* VF3·2H2O (space group P21/c): r2SCAN+U+rVV10 shear modulus 22.3 GPa, Young's modulus 53.9 GPa, Poisson ratio 0.21, density 2.65 g/cm³, hydrostatic bulk modulus 28.8 GPa, universal anisotropy index 1.3
* BaFe2P2O8 (space group P3121): r2SCAN+U field gradient Vzz (Ba) -4.25 ×10²¹ V/m², field gradient's asymmetry (Ba) 0.09, quadrupole coupling size (Ba) 24.2 MHz, highest NQR line (Ba) 12.1 MHz, field gradient Vzz (Fe) 14.3 ×10²¹ V/m², field gradient's asymmetry (Fe) 0.07